Simulation summary

compound  space group  method  formation energy [eV/atom]
Pr2Co2Si2I  C2/c  DFT-r2SCAN  -0.86